Computed values

Task: estimate the PBEsol result for NaDyS2 in No. 166.
Answer: average volume per atom 22.0 Å³/atom

Q: What does HSE12s give for NbMo5 in No. 10?
A: The average volume per atom is 15.7 Å³/atom.